First-principles data

Crystal & Symmetry & System & Method & Result \\
\hline
Rh4Co & R-3m & (10-11) facet, 9.2 Å thick film & BEEF-vdW & calculated band gap 0.00 eV \\
TaAgS2 & P63/mmc & (10-10) facet, 8.5 Å thick film & HSE06 & calculated band gap 0.00 eV \\
PtNi6Sn & P-6m2 & neutral Ni vacancy (V(Ni)) (site 2 of 2), relative to the pure elements, supercell of 24 atoms & PBEsol & defect formation energy 1.01 eV \\
NbRu2Ni & P4/mmm & - & HSEsol & density of states within about 0.4 eV of the Fermi level 0.565 states/eV per atom \\
Hf2Cu3Ga & Fmmm & neutral Ga vacancy (V(Ga)), periodic cell with 36 atoms & r2SCAN & density of states within about 0.4 eV of the Fermi level 0.673 states/eV per atom \\
NbSi & P213 & - & HSE06 & density of states within about 0.4 eV of the Fermi level 0.331 states/eV per atom \\
Mo8P5 & Pm & neutral P vacancy (site 3 of 5), 26-atom cell & SG4 & density of states within about 0.4 eV of the Fermi level 0.660 states/eV per atom \\
PdPt5Ge3 & Amm2 & - & PBEsol & density of states within about 0.4 eV of the Fermi level 0.231 states/eV per atom; shear modulus (Hill average) 41.11 GPa; Young's modulus (Hill average) 115.7 GPa; highest zone-centre vibration of the computed cell 252.3 cm⁻¹; Poisson's ratio (Hill average) 0.407; longitudinal speed of sound in a polycrystal 4.070 km/s \\